| compound | symmetry | theory | remark | formation enthalpy [eV per atom] | expt. |
|---|---|---|---|---|---|
| ScAgSe2 | P3m1, no. 156 | SevenNet-0 (machine-learned potential) | - | -1.09 | - |
| Pd2B | I4/mcm, no. 140 | DFT-PBEsol | - | -0.15 | - |
| Cd2HgZnTe4 | Pm, no. 6 | r2SCAN+SOC | doubtful: it includes the strain energy of another functional's geometry | -0.46 | - |
| Sc2AlIn | Fm-3m, no. 225 | RPA@r2SCAN | - | -0.42 | - |
| CuCoP | F-43m, no. 216 | DFT-HSE06 | doubtful: a missing or small moment may come from starting with too little spin, or none | 0.07 | - |
| InAsO4 | I41/a | WC | - | -1.30 | InAsO4 (phase not stated): formation enthalpy = -233.8 kcal/mol (298 K) |
| BaCO3 | C2/m, no. 12 | vdW-DF-cx | doubtful: it includes the strain energy of another functional's geometry | -2.37 | BaCO3 (witherite, Pnma): formation enthalpy = -1219 kJ/mol (298 K) |
| WAl2Cu | P4/mmm, no. 123 | DFT-HSE06 | doubtful: it includes the strain energy of another functional's geometry | 0.00 | - |
| ReMo2S4SeTe | Cm, no. 8 | SCAN | doubtful: it includes the strain energy of another functional's geometry | -0.58 | - |
| Ca3Lu4O9 | R32, no. 155 | DFT-r2SCAN | - | -3.51 | - |
| Ba5SrS2Se4 | C2/m, no. 12 | BEEF-vdW | - | -2.18 | - |
| SrCa3Cl4Br4 | Cm, no. 8 | SevenNet-l3i5 (machine-learned potential) | - | -2.29 | - |